Calculated properties

body-centered cubic elemental lithium, -1.5% biaxial strain in the (111) plane
functional: DFT (PBEsol)
unit cell dimension a: 3.411 Å
mass density: 0.581 g cm⁻³
average nearest-neighbor distance: 2.938 Å
shortest center-to-vertex distance in the Li coordination polyhedron: 2.938 Å
longest Li–neighbour distance in the first coordination sphere: 3.002 Å
out-of-plane strain normal to (111): 0.931 %
expt.: unstrained Li (Im-3m): a = 3.491 Å, density 0.53 g/cm³